DFT results

The reaction O-H* + HfCp2Cl2 → O-Hf(C5H5)Cl2* + CpH (HfCp2Cl2 = dichlorobis(cyclopentadienyl)hafnium) at a full inhibitor layer of butanethiol (bound by BuSH + OH* → C4H9S* + H2O; 3.3 per nm²), less one molecule per cell, on amorphous HfO2 with 6.7 OH/nm² (A = 1.19 nm², P = 10 Pa) was studied in transition-state theory on ωB97M-V//r2SCAN+rVV10 (remark: not checked against measurements; from a constrained structure, not a true saddle; one patch of a glass that a learned potential made; with estimated vibrations), where its log10 of the net rate per site in s⁻¹ at 150 °C, ignoring competing reactions equals -6.5, its log10 of the net rate per site in s⁻¹ at 250 °C, ignoring competing reactions equals -5.7 and its log10 of the net rate per site in s⁻¹ at 350 °C, ignoring competing reactions equals -5.1.

Within DD-RSH-CAM, a boron interstitial defect in HfZrO4 (space group P-1) (atomically ordered alloy) is found to have a nearest-neighbour B–O distance, charge state +3 of 1.44 Å, a nearest-neighbour B–O distance, charge state +1 of 1.39 Å, a nearest-neighbour B–O distance, charge state 0 of 1.45 Å and a nearest-neighbour B–O distance, charge state -1 of 1.50 Å.

Ir(acac)(CO) adsorbed on Si-terminated IrSi(011) (axes b < a < c) (acac: acetylacetonate) was studied in rev-vdW-DF2 (remark: this method missed its lab check), where its ΔE_form (ref. Ir(s), CH4(g), H2O(g), H2(g)) equals 4.74 eV.

C on Si's site next to Te on Si's site in diamond cubic Si (space group Fd-3m) (charge 0, C3v symmetry) was studied in RPBE at r2SCAN's lattice, where its mean C–Si distance over 3 neighbors of the defect C atom in a 64-site cell with one k-point equals 1.891 Å.